First-principles data

Q: What does r²SCAN give for Cs4KVWO4F8 (Pmm2)?
A: The net magnetic moment μ is 0.0 Bohr magnetons per atom.

Q: What does r²SCANh give for AuTi15O32 (P-1, No. 2) (remark: the magnetic order is undecided)?
A: The net magnetic moment μ is 0.0 Bohr magnetons per atom.

Q: What does r²SCAN give for Mg5Pt11Ge2 (P4/mmm)?
A: The net magnetic moment μ is 0.0 Bohr magnetons per atom.

Task: estimate the HSE06 result for Ca9Y2O12 (Cmcm, No. 63).
Answer: net magnetic moment μ 0.0 Bohr magnetons per atom

Q: What does r²SCAN give for SrAcMgO2(AsO4) (Pnma, No. 62)?
A: The net magnetic moment μ is 0.0 Bohr magnetons per atom.

Task: estimate the r²SCAN result for TaRh6In5 (R3m, No. 160).
Answer: net magnetic moment μ 0.0 Bohr magnetons per atom

Task: estimate the HSE06+D3 result for GaI (Cmcm, No. 63).
Answer: net magnetic moment μ 0.0 Bohr magnetons per atom

Task: estimate the r²SCAN result for LiTa2Se4 (Pmma, No. 51).
Answer: net magnetic moment μ 0.0 Bohr magnetons per atom

Q: What does HSE06+D3 give for Ba8Sb2Se5 (I4/mmm, No. 139)?
A: The net magnetic moment μ is 0.0 Bohr magnetons per atom.

Task: estimate the r²SCAN+rVV10 result for Sb2O5 (C2/c).
Answer: net magnetic moment μ 0.0 Bohr magnetons per atom

Q: What does HSE06+D3 give for K2LiCuTe2 (P-4m2)?
A: The net magnetic moment μ is 0.0 Bohr magnetons per atom.

Task: estimate the r²SCAN result for AcNbO4 (P2/c, No. 13).
Answer: net magnetic moment μ 0.0 Bohr magnetons per atom